Computed values

1. ordered Hf₀.₂₅Ti₀.₇₅Si in Pmmm, no. 47: PBEsol volume 14.9 Å³/atom
2. Ge2N2O in Cmc21, (110) surface, 19.7 Å film: PBEsol electron affinity 4.44 eV
3. SnPtS2Se2 in Pm, sheet, 1 layer: PBE+D3(BJ) mean distance to the nearest neighbour 2.478 Å, height between the outermost atoms 2.936 Å, lattice constant a 3.684 Å, lattice constant b 6.358 Å
4. (112̄0)-oriented Pb₃C₂Ge surface in P3m1, no. 156, 3.9 Å film: PBEsol surface energy 0.39 J/m2
5. (110)-oriented beta-Mn₂V₂O₇ surface in C2/m, no. 12, 5.1 Å film: r2SCAN largest spin moment on one atom 4.443 μB
6. zinc-blende SiGe in F-43m, (110) surface, 9.8 Å film, hydrogen-capped: PBE electron affinity 3.31 eV
7. CdI2-type PdTe₂, Oᵢ⁰, 27-atom cell: PBE density of states within about 0.4 eV of the Fermi level 0.417 states/eV per atom
8. Ti₃Sn in Cmcm, no. 63: PBEsol energy of formation -0.36 eV/atom
9. Al3N2P in P3m1, neutral N vacancy (site 1 of 4), 36-atom cell, from the pure elements: PET-OMat-S (machine-learned potential) defect formation energy 4.85 eV
10. B₁₂P₆As₃BiSb₂ in Pm, no. 6, V_B⁰ (site 4 of 9), 24-atom cell, from the pure elements: PET-MAD-S 1.6 (machine-learned potential) defect formation energy 1.47 eV
11. (001)-oriented rock-salt MgSe surface, 10.9 Å film: r2SCAN electron affinity 2.97 eV
12. ordered Sn₀.₅Ge₀.₅Te₀.₅Se₀.₅ in Cm, no. 8: PBE energy of mixing from SnGeTe2 and SnGeSe2 in the Cm structure 10.31 meV/atom
13. (001)-oriented Ta₂Mo surface in Fmmm, no. 69, 20.4 Å film: PBEsol density of states within about 0.2 eV of the Fermi level 0.962 states/eV per atom
14. HfSSe in P3m1, no. 156, V_Se⁰ (site 1 of 4), 36-atom cell, from the pure elements: PBE+D3(BJ) defect formation energy 3.52 eV
15. CuAlTi₂O₆ in R3, no. 146: WC calculated band gap 1.03 eV
16. SiGeN₂O in P2₁, no. 4, Sb_Ge, 1 in 6: WC net spin moment of the cell 1 μB, largest spin moment on one atom 0.179 μB